According to r2SCAN+rVV10, Hf3 Ni3 Sb4 (I-43d) has a formation energy of -0.63 eV per atom. According to r2SCANh, Al2 O3 Pb1 Sr2 (R32) has a formation energy of -2.31 eV per atom. At the r2SCAN level, MnTi2O5 (Cmcm) shows a formation energy of -3.00 eV per atom. At the B3LYP level, F1 O15 Pt7 Y1 (R3) shows a formation energy of -0.82 eV per atom. At the r2SCAN+rVV10 level, Tl3SbTe3 (P213) shows a formation energy of -0.28 eV per atom. At the r2SCAN level, Na1 S4 Si1 Sr4 (P-4b2) (spin polarization neglected) shows a formation energy of -1.95 eV per atom. According to r2SCAN+rVV10, Ba1 O4 Zn3 (Ama2) has a formation energy of -1.92 eV per atom. According to r2SCAN, Zr2N2Po (P21/c) has a formation energy of -1.55 eV per atom. According to HSEsol, Mg8Zn8Sn7Ge9AsN31 (P1) has a formation energy of -0.38 eV per atom. At the r2SCAN level, C8 Cu1 N16 Na15 (Cm) (spin polarization neglected) shows a formation energy of -0.51 eV per atom. According to r2SCAN, Ag1 Nb3 O14 Tl4 (R-3m) has a formation energy of -1.75 eV per atom. At the r2SCAN+U level, Sr7PbCu24O32 (Pmmm) shows a formation energy of -1.31 eV per atom. At the r2SCAN level, As4 In2 Si1 Zn1 (I-4) shows a formation energy of -0.32 eV per atom. According to r2SCAN0, Ba24AuZr5O34(O2) (P1) has a formation energy of -2.93 eV per atom. According to r2SCAN, Au1 Pb2 Pd5 (P4/mmm) has a formation energy of -0.25 eV per atom. As measured, O3 Sc2 (cubic, Ia-3) has a formation enthalpy of -1909 kJ/mol. According to r2SCAN, O3 Sc2 (C2/m) has a formation energy of -3.78 eV per atom. At the r2SCAN level, Ba3Sb2O8 (R-3m) shows a formation energy of -2.33 eV per atom. At the r2SCAN level, Hf2Ta3C5 (C2/m) shows a formation energy of -0.88 eV per atom. At the r2SCAN level, Al4 C4 Hf1 (P3m1) shows a formation energy of -0.32 eV per atom. At the r2SCAN level, CsMgTaO4 (I-4) shows a formation energy of -2.83 eV per atom. According to r2SCAN+rVV10, B1 Ca1 Li1 N1 O1 Pr1 Te2 (C2) has a formation energy of -1.92 eV per atom. According to r2SCAN+rVV10, Mn3 O18 Sc2 Te3 (R32) has a formation energy of -1.94 eV per atom. At the r2SCAN level, As22 Sb1 Si24 Te1 V24 (Cm) shows a formation energy of -0.44 eV per atom. According to r2SCAN+rVV10, Bi1 F3 In2 O3 (P21212) has a formation energy of -2.22 eV per atom. According to HSE06, F1 La4 O23 W6 (P-1) has a formation energy of -2.69 eV per atom. According to r2SCAN+rVV10, C1 O4 Sr4 Th1 (I4/mmm) has a formation energy of -2.47 eV per atom. At the r2SCAN level, N2 Ti1 Zr1 (P63/mmc) shows a formation energy of -1.89 eV per atom. According to r2SCAN, Cd1 Cu1 Ta4 W4 (C2/m) has a formation energy of -0.01 eV per atom. At the r2SCAN+rVV10 level, Bi1 S6 Sb3 (P21/m) shows a formation energy of -0.32 eV per atom. At the r2SCAN level, Ta2VAu2C2 (R-3m) shows a formation energy of -0.42 eV per atom. At the r2SCAN level, Co2 P1 Tb1 (Pnma) (spin polarization neglected) shows a formation energy of -0.59 eV per atom. According to HSEsol, PdIn32Sn8S31 (R3) has a formation energy of -0.58 eV per atom.